Simulation summary

At the rev-vdW-DF2 level, Nb3CN2 [Immm, #71] shows a near-Fermi-level density of states (DOS, window half-width ≈ 0.2 eV) of 0.432 states/eV per atom.
At the BLYP level, La3Sc [Imm2, #44] (+2.4% uniaxial deformation along [010], cell otherwise fixed) (remark: doubtful: the average over energy may be far from the value at the Fermi level itself, and can even change the other way) shows a near-Fermi-level density of states (DOS, window half-width ≈ 0.2 eV) of 1.913 states/eV per atom.